Calculated properties

compound & space group & case & functional & remark & result \\
\hline
TiSi$_4$C$_5$ & No. 8 & - & HISS+SOC & - & D(E) averaged from about 0.2 eV below to about 0.2 eV above E$_F$ 0.203 states/eV per atom \\
YHf$_2$Rh$_3$ & No. 123 & - & HISS+SOC & - & D(E) averaged from about 0.2 eV below to about 0.2 eV above E$_F$ 0.352 states/eV per atom \\
SrLaAu$_2$P$_2$ & No. 164 & uniaxially strained by -3.6% along [11-20] & DFT-HSE06 & - & calculated electronic band gap 0.0 eV \\
Be$_2$Cd$_2$SeTe$_3$ & No. 42 & - & DFT-HSE06 & - & calculated electronic band gap 2.2 eV \\
ordered SrSe$_{0.5}$Te$_{0.5}$ & No. 166 & - & TPSSh & - & calculated direct band gap 3.079 eV \\
Ba2CuZnAl2 & P-6m2 & - & DFT-r2SCAN & doubtful & c-axis Drude plasma frequency 1.527 eV; ρ × λ parallel to the c axis 64.77 10⁻¹⁶ Ω m² \\
ordered Ga$_{0.2}$Al$_{0.8}$P & No. 82 & (001) biaxial strain, ε = -1.6% & PET-OMAD-S+D3(BJ) (machine-learned potential) & - & volume 20 Å^3/atom \\
InGaSbAs & No. 129 & - & DFT-PBEsol & - & volume 23 Å^3/atom \\
HfZrCo2Zn & Imm2 & +0.75% uniaxial strain along [010] & OFR2 & - & calculated electronic band gap 0.0 eV \\
Mg$_2$Cd$_5$Se$_7$ & No. 160 & - & DFT-r2SCAN & - & volume 28 Å^3/atom \\
LaOBr & P4/nmm & at 1.5 GPa & DFT-PBEsol & without LO-TO splitting & highest Γ-point phonon frequency 447 cm-1 \\
RbSr2TlI6 & R3 & - & DFT-HSE06 & - & calculated electronic band gap 4.7 eV \\
Cs$_3$TeO$_4$F & No. 215 & (111) biaxial strain, ε = -1.5% & DFT-PBEsol & - & E(ε) − E(0) 1.585 meV/atom; mean in-plane stress (negative in compression) -0.681 GPa \\
GaAlSeS & P3m1 & - & rev-vdW-DF2 & - & volume 23 Å^3/atom \\
HfAs & P4/nmm & - & DFT-HSE06 & - & volume 20 Å^3/atom \\
ScPdAg & No. 63 & [010]–[100] shear strain: +3% & DFT-r2SCAN & - & lowest optical phonon frequency at Γ (imaginary shown as negative) 58.90 cm-1 \\